| crystal | symmetry | functional | result |
|---|---|---|---|
| Tl2HgIn2Cl6 | P-1 | r²SCAN+rVV10 | occupied In 5s band center relative to the valence band maximum -4.88 eV; electron occupation of the 5p subshell per indium atom 1.5; electron occupation of the 3p subshell per chlorine atom 5.4; occupied Cl 3p band center relative to the valence band maximum -2.44 eV |
| rubidium lead telluride Rb2PbTe2 | P2_1/c | r²SCAN+rVV10 | occupied Te 5s band center relative to the valence band maximum -10.14 eV; electron occupation of the 5p subshell per tellurium atom 4.9; occupied Te 5p band center relative to the valence band maximum -1.51 eV |
| CdPuCl6 | C2/m | r²SCAN+rVV10 | occupied Cl 3p band center relative to the valence band maximum -1.76 eV |
| Ba2BiFeS5 | Pnma | r²SCAN+rVV10 | occupied Fe 3d band center relative to the valence band maximum -3.66 eV; electron occupation of the 3p subshell per sulfur atom 5.0; occupied S 3p band center relative to the valence band maximum -1.99 eV |
| AgBiPdS3 | P212121 | r2SCAN | occupied Pd 4d band center relative to the valence band maximum -2.84 eV; electron occupation of the 3p subshell per sulfur atom 4.6; occupied S 3p band center relative to the valence band maximum -3.15 eV |
| TaTe4I | P-1 | r²SCAN+rVV10 | occupied I 5p band center relative to the valence band maximum -1.83 eV |
| Rb2SbBr5 | I4mm | r²SCAN+rVV10 | occupied Br 4p band center relative to the valence band maximum -1.70 eV |
| ordered AgTe0.5SeS0.5 | Cc | r²SCAN+rVV10 | occupied Se 4p band center relative to the valence band maximum -3.22 eV; electron occupation of the 3p subshell per sulfur atom 4.7; occupied S 3p band center relative to the valence band maximum -3.54 eV |
| yttrium copper magnesium telluride YCuMgTe3 | P2_1/m | r²SCAN+rVV10 | occupied Te 5p band center relative to the valence band maximum -2.81 eV |
| BaCuBS3 | C2/m | r2SCAN | occupied S 3p band center relative to the valence band maximum -2.84 eV |
| cesium plutonium bromide Cs2PuBr6 | Fm-3m | r²SCAN+U | occupied Br 4p band center relative to the valence band maximum -1.21 eV |
| YAgTeSe | P21 | r²SCAN+rVV10 | occupied Te 5p band center relative to the valence band maximum -2.63 eV; electron occupation of the 4p subshell per selenium atom 4.8; occupied Se 4p band center relative to the valence band maximum -3.23 eV |
| cesium cadmium neptunium sulfide Cs2CdNp2S6 | C2/m | r²SCAN+rVV10 | occupied Np 5f band center relative to the valence band maximum -0.71 eV; electron occupation of the 3p subshell per sulfur atom 4.7; occupied S 3p band center relative to the valence band maximum -1.95 eV |
| Cu2BaSiSeS3 | P1 | r2SCAN | occupied Se 4p band center relative to the valence band maximum -3.00 eV; electron occupation of the 3p subshell per sulfur atom 4.9; occupied S 3p band center relative to the valence band maximum -3.70 eV |
| Rb2NaAcCl6 | P21/c | r²SCAN+rVV10 | occupied Cl 3p band center relative to the valence band maximum -0.60 eV |
| ZrHg3S2Cl6 | P2_1/c | r²SCAN+rVV10 | occupied Cl 3p band center relative to the valence band maximum -1.67 eV |
| thallium barium vanadium sulfide TlBaVS4 | P2_1/m | r²SCAN+rVV10 | occupied V 3d band center relative to the valence band maximum -2.26 eV; electron occupation of the 3p subshell per sulfur atom 4.7; occupied S 3p band center relative to the valence band maximum -1.79 eV |
| strontium copper plutonium sulfide Sr2Cu2PuS5 | C2/m | r2SCAN | occupied S 3p band center relative to the valence band maximum -3.18 eV |
| CsAs2Se4 | P-1 | r²SCAN+rVV10 | occupied Se 4p band center relative to the valence band maximum -2.37 eV |
| rubidium calcium ytterbium antimonide Rb2CaYbSb2 | P-4m2 | r²SCAN+rVV10 | occupied Sb 5s band center relative to the valence band maximum -9.20 eV; electron occupation of the 5p subshell per antimony atom 4.5; occupied Sb 5p band center relative to the valence band maximum -2.28 eV |
| Ba3ThSe7 | Imm2 | r²SCAN+rVV10 | occupied Se 4p band center relative to the valence band maximum -1.75 eV |
| Cs2PbMnCl6 | Fm-3m | r²SCAN+U+rVV10 | occupied Mn 3d band center relative to the valence band maximum -3.05 eV; electron occupation of the 3p subshell per chlorine atom 5.6; occupied Cl 3p band center relative to the valence band maximum -2.35 eV |
| cesium silver neptunium chloride CsAgNpCl6 | Imma | r²SCAN+U | occupied Np 5f band center relative to the valence band maximum -1.80 eV; electron occupation of the 3p subshell per chlorine atom 5.4; occupied Cl 3p band center relative to the valence band maximum -2.55 eV |
| RbAg2PSeS3 | Cm | r2SCAN | occupied Se 4p band center relative to the valence band maximum -2.80 eV; electron occupation of the 3p subshell per sulfur atom 4.7; occupied S 3p band center relative to the valence band maximum -3.31 eV |